{"formula": "a-InGaZnO4 at a low density of 5.53 g/cm³", "case": "O atom (of a hydroxyl; neighbours Ga at 1.87 Å (which has 4 O), In at 2.22 Å (6 O); H at 0.980 Å; 0.98 Å from the defect) at interstitial H (charge +1; as a hydroxyl; nearest metals Ga at 2.4 Å, In at 2.7 Å, Ga at 2.8 Å, Zn at 2.9 Å and Ga at 2.9 Å), 1 eV broadening, energy scale calibrated to ZnO's measured peak", "xc": "r2SCAN with a full core hole", "remark": "such values missed their lab check; a learned potential made the glass", "onset of the O K-edge absorption (where the cross-section reaches 0.25 Mb) [eV]": 534.12, "centroid of the O K-edge absorption (over 528 to 548 eV) [eV]": 539.41, "peak energy of the O K-edge absorption (the only peak) [eV]": 537.8}